Calculated properties

Pt2Al3Si (Pn-3m) / DFT (PBEsol) / magnetic moment per atom 0.00 μB/atom
C<sub>2</sub>Mg (P4<sub>2</sub>/mnm, no. 136) / r²SCAN+rVV10 / magnetic moment per atom 0.00 μB/atom
ReCoB (Pnma) / r2SCAN meta-GGA / magnetic moment per atom 0.00 μB/atom
BiGaO<sub>5</sub>Zr (C2, no. 5) / r²SCAN+rVV10 / magnetic moment per atom 0.00 μB/atom
MgNi2H3 (Cmce) / r²SCANh / magnetic moment per atom 0.00 μB/atom
NiMn2O4 (P4122) / r²SCAN+U / magnetic moment per atom 0.86 μB/atom [measured: NiMn2O4 (phase not stated): saturation moment per atom 0.25 μB (4.2 K, cation distribution parameter y = 0.93)]
CIn<sub>4</sub> (Pm-3m, no. 221) / r2SCAN meta-GGA / magnetic moment per atom 0.00 μB/atom
MgNb<sub>2</sub>Ti (Fm-3m, no. 225) / r2SCAN meta-GGA (remark: the magnetic order is undecided) / magnetic moment per atom 0.45 μB/atom